{"formula": "Cr2Zr2GeO12", "sg": "Pbcn, No. 60", "case": "Cu_i", "xc": "r2SCAN", "binding energy of one added Cu atom [eV]": -0.03, "volume that one added Cu atom takes up [Å³]": -4.5, "change of the cell's net moment with one Cu atom added [μB]": 1}
{"formula": "indium aluminum nitride In2AlN3", "sg": "Cmc21, No. 36", "case": "Cu_i", "xc": "r2SCAN", "remark": "may include the filling of a band", "binding energy of one added Cu atom [eV]": -3.56}
{"formula": "potassium mercury titanium telluride K2HgTiTe4", "sg": "I-42m, No. 121", "case": "Cu_i", "xc": "r2SCAN+rVV10", "binding energy of one added Cu atom [eV]": -0.69, "volume that one added Cu atom takes up [Å³]": 17.6, "change of the cell's net moment with one Cu atom added [μB]": 1}
{"formula": "Hg2TiTe4", "sg": "I-4", "case": "interstitial Cu", "xc": "r2SCAN+rVV10", "remark": "may include the filling of a band", "binding energy of one added Cu atom [eV]": 0.16}